Calculated properties

reaction [La(C$_{2}$H$_{3}$O$_{2}$)(H$_{2}$O)$_{8}$]²⁺ ⇌ [La(C$_{2}$H$_{3}$O$_{2}$)(OH)(H$_{2}$O)$_{7}$]⁺ + H⁺ in aqueous solution, ligand, in any protonation state: acetate
functional: r²SCAN-D4/SMD//B3LYP-D4 with no outer waters and a literature proton hydration energy
remark: the same calculation in ωB97M-V/SMD missed its lab check; the method's mean absolute error on like measurements is 4.0 log units
pKa value at 25 °C: 12.0

H⁺ release from aqueous [Ru(C$_{5}$H$_{7}$O$_{2}$)(H$_{2}$O)$_{4}$]⁺ to form dissolved [Ru(C$_{5}$H$_{7}$O$_{2}$)(OH)(H$_{2}$O)$_{3}$], ligand, in any protonation state: acetylacetonate
functional: ωB97M-V/SMD//B3LYP-D4 with no outer waters and a literature proton hydration energy
remark: this method missed its lab check; the method's mean absolute error on like measurements is 4.1 log units; a structure keeps a stray imaginary mode
pKa value at 25 °C: 11.2
standard reaction free energy ΔG° at 25 °C: 63.7 kJ mol⁻¹

solution-phase equilibrium [Ta(C$_{2}$H$_{3}$O$_{2}$)(OH)$_{5}$]⁻ ⇄ [TaO(C$_{2}$H$_{3}$O$_{2}$)(OH)$_{4}$]²⁻ + H⁺ (solvent: water), ligand, in any protonation state: acetate
functional: ωB97M-V/C-PCM//B3LYP-D4 with no outer waters and a literature proton hydration energy
remark: the same calculation in ωB97M-V/SMD missed its lab check
pKa value at 25 °C: 12.7

protolytic equilibrium [Ca(C$_{2}$O$_{4}$)(H$_{2}$O)$_{6}$] ⇌ [Ca(C$_{2}$O$_{4}$)(OH)(H$_{2}$O)$_{5}$]⁻ + H⁺ in aqueous medium, ligand, in any protonation state: oxalate
functional: PBE0-D3(BJ)/SMD//B3LYP-D4 with 12 explicit outer waters
remark: the same calculation in ωB97M-V/SMD missed its lab check; the method's mean absolute error on like measurements is 2.2 log units
pKa value at 25 °C: 12.2